Calculated properties

Calculations on monoclinic Cu₇Ti₃ (C2/m) with EAM (force field) yield a volume of 13.9 Å³/atom.
With PET-MAD-S 1.6 (machine-learned potential), we obtain for monoclinic CdAuKS₂ (P2/c) a bulk modulus B0 of 24 GPa.